[GGA-PBEsol] Cd2SeTe [R3m], (11-20) surface, 4.5 Å film: electron affinity (EA) = 3.61 eV
[LDA] Pt3Se2S4, sheet: electron affinity (EA) = 4.66 eV